Computed values

formula & symmetry & case & theory & result \\
\hline
YPdSn3 & Cmmm & - & r2SCAN meta-GGA & zz component of the Y electric-field-gradient tensor in its principal axis system 1.52 ×10²¹ V/m²; electric field gradient asymmetry η at the yttrium nucleus 0.51; zz component of the Pd electric-field-gradient tensor in its principal axis system -2.65 ×10²¹ V/m²; electric field gradient asymmetry η at the palladium nucleus 0.66; modulus of the palladium nuclear quadrupole coupling e²Qq/h 42.3 MHz; highest zero-field quadrupole resonance frequency of the Pd nuclei 11.8 MHz \\
Tl$_3$CdMn$_2$F$_9$ & P$\bar{3}$m1 & - & r²SCAN+U & ΔE$_f$ -2.48 eV atom⁻¹ \\
Rb2CuFe(CN)6 & I4/mmm & - & HSE06 hybrid DFT & calculated E$_g$ 3.65 eV \\
GdZnSn$_2$ & P4/nmm & - & r2SCAN meta-GGA & N(E$_F$) 0.36 per eV per atom \\
Sr$_2$IrIn$_6$ & P$\bar{3}$m1 & - & r2SCAN meta-GGA & free-carrier plasma energy without interband screening 3.52 eV; lowest volume plasmon energy E$_p$ 11.52 eV; plasmonic quality factor −ε$_1$/ε$_2$ at 633 nm 0.62; solar absorptivity of the opaque material 34 %; visible light transmittance of a 10 nm film 28 %; hyperbolic window width 0.00 eV \\
K$_3$Ca$_2$TaO$_6$ & C2/m & - & r2SCAN meta-GGA & average net Bader charge per K atom 0.81 e; average net Bader charge per Ca atom 1.55 e; average net Bader charge per Ta atom 2.95 e; average net Bader charge per O atom -1.41 e \\
Ag$_6$SnBi & Pmm2 & - & r2SCAN meta-GGA & ratio of absorption cross-section to particle volume for a small sphere suspended in water at wavelengths of 400 to 700 nm 14 μm²/μm³; ratio of absorption cross-section to particle volume for a small sphere suspended in water at wavelengths of 700 to 1350 nm 3.9 μm²/μm³ \\
K$_2$CoCl$_4$F$_2$ & C2/m & - & r²SCAN+U & electron effective mass along b 2.3 m₀; electron effective mass along c 2.5 m₀ \\
InRuO$_4$ & P2/c & - & r2SCAN meta-GGA & Pugh's ductility index (B/G) 2.50; longitudinal speed of sound 6.58 km s⁻¹; shear sound velocity 3.36 km s⁻¹; average speed of sound 3.77 km s⁻¹; T$_{Debye}$ 495 K; glass limit of κ$_{lat}$ 1.4 W/m-K \\
HfCu$_4$Zn$_5$ & P4/mmm & - & r2SCAN meta-GGA & elastic stiffness C11 139 GPa; elastic stiffness C12 130 GPa; elastic stiffness C13 120 GPa; elastic stiffness C33 148 GPa; elastic stiffness C44 91.2 GPa; elastic stiffness C66 91.8 GPa \\
La$_3$Co$_4$Ni$_2$ & C2/m & - & r2SCAN meta-GGA & ΔE$_f$ -0.04 eV atom⁻¹ \\
ZrVIr & Amm2 & 193Ir Mössbauer spectrum & r2SCAN meta-GGA & ⟨δ⟩ relative to Ir metal 1.68 mm/s \\